RPBE + harmonic transition-state theory on rescaled rev-vdW-DF2 geometries and vibrations predicts that N in-diffusion at the Al-terminated (110) surface of γ-TiAl (indices of the four-atom cell, 1.5 N atoms/nm², from its most stable site up to 2.15 Å deep to that 2.15 to 5 Å deep) (remark: not checked against measurements) has a log10 k (k in s⁻¹) at 200 °C of -11.1, a log10 k (k in s⁻¹) at 300 °C of -6.9 and a log10 k (k in s⁻¹) at 400 °C of -3.9.

r²SCAN gives the (010) surface of hafnium oxide (HfO2) in Pca21 (polar orthorhombic structure, axes b < c < a, 20.1 Å slab, with a stepped cut in a cell of 5.24 × 10.10 Å, for the O atom 0.07 Å below the outermost atom) a q_Bader of -1.24 e and a minimum O-Hf distance of 1.948 Å.

PBEsol on HSE06 geometries predicts that the (B_N + H_i) complex in hexagonal boron nitride (at the measured lattice, charge 0, spin 1/2, about Cs symmetry, nucleus: B with 2 N at 1.43 to 1.44 Å and 1 B at 1.59 Å, 1.59 Å from the atom with the most spin, mean of 2 alike) has an isotropic component of the boron-11 hyperfine interaction of -10.8 MHz, a b(¹¹B) (A∥ = a + 2b) of 3.25 MHz, a nuclear quadrupole coupling constant of ¹¹B of 4.23 MHz and a local spin population from Voronoi analysis of 0.031 electrons.

HSE06 ΔSCF gives an N atom (bonded to 3 Ga at 1.83 to 1.84 Å; 0.0 Å from the defect's centre; 1.0 Å into the GaN from the interface at the N face (000-1) of GaN) at an N dangling bond (backed by three Ga) (charge -1; 1.0 Å into the GaN from the interface at the N face (000-1) of GaN) in a stack of SiO2/GaN system (polar GaN orientations) (remark: atoms' shifts narrowly missed their lab check; one small model of the interface) a N 1s CLS vs. the mean BE in the defect-free GaN interior of -2.11 eV.

LDA predicts that a parallel bilayer of GaSe-type InS sliding from AbbA BccB to AbbA CaaC stacking (sites lettered from the bottom, anions in capitals) (remark: not checked against measurements) has an energy per unit length of a shear soliton (FK model) of 0.718 eV/nm, a formation energy of a tensile domain wall within the FK model of 1.213 eV/nm and a tensile domain wall thickness in the FK model of 5.47 nm.

r2SCAN+rVV10 predicts that a gain peak (mostly the antisymmetric C-H stretch of CH3 bonded to Si) in the infrared difference spectrum (after less before, reacting groups only, field normal to the surface, 20 cm-1 line width) of the step SiMe3(NMe2) → SiMe3* + NMe2* on bare InAs(110) surface (simulation cell of 1.6 nm²) (remark: not checked against measurements; the product may have lower forms) has an IR intensity gained per cell (single-line equivalent at equal height) of 10 km/mol.

PBE0-D4//rev-vdW-DF2 gives solid Mg(C6H8B)2 (C6H8B has SMILES CB1C=C[CH-]C=C1) (molecular crystal in the P21/c structure, primitive cell of 2 formula units) (remark: the same calculation in rev-vdW-DF2 missed its lab check on differences between like compounds; melting and decomposition are ignored; this method overstates metal-organics' vapor pressures, on average over tenfold; a very soft mode may overstate the entropy and pressure) a log10 of the 25 °C saturation vapor pressure in Pa of 2.6, a log10 of the 75 °C saturation vapor pressure in Pa of 4.6, a log10 of the 125 °C saturation vapor pressure in Pa of 6.0 and a sublimation temperature at 1 Torr vapor pressure of 288 K.

r2SCAN+rVV10 gives an N atom (bonded to 2 C and Ti, and to Zr of the surface; N-C 1.47 Å, N-Ti 2.00 Å, N-surface Zr 2.44 Å) of intact adsorbed Ti(NMe2)4 on hydroxylated monoclinic ZrO2(-111), with 4.5 bridging OH per nm² (coverage 0.75 per nm²) (remark: a bond of the surface opens) a vertical distance above the highest heavy atom of the adsorbate-free surface of 1.1 Å.

DD-PBE0 on HSE06 geometries predicts that the (B_C + Mg_C) complex in cubic diamond (carbon) (+1 charge state, spin-1, near-C_3v symmetry) has a spin population summed over all B atoms of 0.00 electrons, a spin population summed over all C atoms of 1.89 electrons and a spin population summed over all Mg atoms of 0.12 electrons.

r²SCAN predicts that interstitial Ag in amorphous Ni50Ta50 (inserted into the largest voids, then relaxed, average over sites) (remark: this method missed its lab check; a learned potential made the glass; single hops understate the barrier to diffusion) has a smallest single-jump activation barrier of 1.86 eV.

r²SCAN gives an O atom (bonded to 2 Ga and 2 Zn; 3.03 Å from the defect) at an O vacancy (charge +2; the missing O was bonded to 2 Ga and 1 Zn; nearest metals Ga at 2.3 Å, Zn at 2.4 Å, Ga at 2.6 Å, Ga at 3.5 Å and Ga at 3.6 Å) in amorphous In-Ga-Zn oxide (In:Ga:Zn = 1:4:1) (remark: such values missed their lab check; a learned potential made the glass; the sign means little, as η is near 1) a ¹⁷O QCC (C_Q) of -2.45 MHz and an EFG tensor asymmetry of 0.97.

HSE06 gives W on Hf's site next to interstitial H in HfZrO4 in Pc (net spin 2 μB at charge +1 and 1 μB at charge 0, in a metastable form at charge 0) a mass-weighted structural difference ΔQ = (Σ mi ΔR_i²)^½ between charge states +1 and 0 of 2.95 amu^½ Å and a largest atomic displacement between the +1 and 0 charge states of 0.20 Å.